Calculated properties

We ran r2SCAN on Bi2ZnB2O7 (Pba2) and found that its mean free path above which phonons carry half of the heat at 300 K (Boltzmann transport, r²SCAN) is 25.8 nm and its four-phonon contribution to the total scattering rate of heat-carrying phonons at 300 K (BTE, r2SCAN) is 15.5 %. We ran LAK on sphalerite ZnTe and found that its heat of formation is -0.61 eV per atom. As measured, it has a formation enthalpy of -28.1 kcal/mol (298 K). We ran HSE06 on Al2SiSe (I-42d, #122) and found that its calculated band gap E_g is 1.78 eV. When Rb2BaBr4 (I-42d, #122) is calculated with TASK, the calculated direct–fundamental bandgap difference (TASK) is 0.04 eV.